DFT results

Q: What does HSE06 (partly with r2SCAN force constants) + T-matrix and Boltzmann transport give for interstitial H in 4H-SiC in P63mc (4H polytype, charge +1, no free-carrier scattering, 1e20 defects/cm³) (remark: the same calculation in r2SCAN missed its lab check on dopants that give free carriers; the defect's scattering is probably a little low; rough, as an atom is too loosely held to be harmonic)?
A: The mean defect-induced phonon scattering rate at 2 THz is 0.37 ns⁻¹, the mean defect-induced phonon scattering rate at 3 THz is 5.2 ns⁻¹, the mean defect-induced phonon scattering rate at 4 THz is 200 ns⁻¹, the mean defect-induced phonon scattering rate at 6 THz is 39 ns⁻¹, the mean defect-induced phonon scattering rate at 8 THz is 25 ns⁻¹ and the mean defect-induced phonon scattering rate at 12 THz is 61 ns⁻¹.

Task: estimate the PBEsol (partly with r2SCAN force constants) + T-matrix and Boltzmann transport result for the W_B defect in zinc-blende BAs (charge -1, W relaxed off the site, like an interstitial beside a vacancy, no free-carrier scattering, 1e20 defects/cm³) (remark: the same calculation in r2SCAN missed its lab check on dopants that give free carriers; rough, as its electronic state depends on the k-points; sensitive to a small gap between the defect's levels).
Answer: mean defect-induced phonon scattering rate at 1.5 THz 10 ns⁻¹, mean defect-induced phonon scattering rate at 2 THz 260 ns⁻¹, mean defect-induced phonon scattering rate at 3 THz 210 ns⁻¹, mean defect-induced phonon scattering rate at 4 THz 180 ns⁻¹, mean defect-induced phonon scattering rate at 6 THz 170 ns⁻¹ and mean defect-induced phonon scattering rate at 8 THz 120 ns⁻¹

Q: What does r2SCAN + T-matrix and Boltzmann transport give for interstitial Cu in C in Fd-3m (charge +1, no free-carrier scattering, 1e20 defects/cm³) (remark: this method missed its lab check on dopants that give free carriers; rough, as a distortion around the defect is nearly unstable)?
A: The mean defect-induced phonon scattering rate at 4 THz is 29 ns⁻¹, the mean defect-induced phonon scattering rate at 6 THz is 27 ns⁻¹, the mean defect-induced phonon scattering rate at 8 THz is 44 ns⁻¹, the mean defect-induced phonon scattering rate at 12 THz is 180 ns⁻¹, the mean defect-induced phonon scattering rate at 16 THz is 310 ns⁻¹ and the mean defect-induced phonon scattering rate at 24 THz is 200 ns⁻¹.

Q: What does PBEsol (partly with r2SCAN force constants) + T-matrix and Boltzmann transport give for the Be_Al defect in AlN (charge -1, no free-carrier scattering, 1e20 defects/cm³) (remark: the same calculation in r2SCAN missed its lab check on dopants that give free carriers; the defect's scattering is probably a little low)?
A: The mean defect-induced phonon scattering rate at 2 THz is 0.10 ns⁻¹, the mean defect-induced phonon scattering rate at 3 THz is 0.55 ns⁻¹, the mean defect-induced phonon scattering rate at 4 THz is 1.8 ns⁻¹, the mean defect-induced phonon scattering rate at 6 THz is 11 ns⁻¹, the mean defect-induced phonon scattering rate at 8 THz is 53 ns⁻¹ and the mean defect-induced phonon scattering rate at 12 THz is 100 ns⁻¹.